Calculated properties

Calculations on Zn12Mg5Sr2 in R-3m with DFT-r2SCAN yield an electrons outside the atoms per formula unit of 0.05.